DFT results

| formula | case | theory | remark | result |
|---|---|---|---|---|
| loss of one Cl atom from adsorbed MoOCl₃ to the Mo(110) surface, leaving MoOCl₂* and Cl*, at an aluminum precoverage of 14.3 atoms per nm² | cell cross-section 1.12 nm^2 | harmonic transition-state theory on r2SCAN+rVV10//rev-vdW-DF2 | the same calculation in rev-vdW-DF2 missed its lab check on clean surfaces' barriers; it may split as it lands; may be too fast, as any rise to the separated fragments isn't counted | log10 of the forward rate constant in s⁻¹ at 200 °C 13.0; log10 of the forward rate constant in s⁻¹ at 300 °C 13.0; log10 of the forward rate constant in s⁻¹ at 400 °C 13.0 |
| reaction HCOOH* → HCO* + OH* on Rh(111) precovered with 1.9 (MeCp) per nm² | cell cross-section 1.57 nm^2 | harmonic transition-state theory on RPBE//rev-vdW-DF2 | the reactant is unbound in this method, so this means little | log10 of the forward rate constant in s⁻¹ at 200 °C 6.3; log10 of the forward rate constant in s⁻¹ at 300 °C 7.3; log10 of the forward rate constant in s⁻¹ at 400 °C 8.0 |
| reaction Al(EtCp)(CH3)2* → Al(EtCp)(CH3)* + CH3* on Al-terminated RuAl(100) | - | harmonic transition-state theory on r2SCAN+rVV10//rev-vdW-DF2 | the same calculation in rev-vdW-DF2 missed its lab check on barriers; an adsorbate's ring lies on the surface, and has nearly left its metal | log10 of the forward rate constant in s⁻¹ at 200 °C 3.0; log10 of the forward rate constant in s⁻¹ at 300 °C 4.9; log10 of the forward rate constant in s⁻¹ at 400 °C 6.2 |
| dissociation of adsorbed CH₃CHCH into adsorbed CH₂CHCH and H on Ir(100) | - | harmonic transition-state theory on r2SCAN+rVV10//rev-vdW-DF2 | the same calculation in rev-vdW-DF2 missed its lab check on barriers | log10 of the forward rate constant in s⁻¹ at 200 °C 8.5; log10 of the forward rate constant in s⁻¹ at 300 °C 9.2; log10 of the forward rate constant in s⁻¹ at 400 °C 9.6; 300 °C reverse rate constant per site at unit coverages, log10(k/s⁻¹) 2.1 |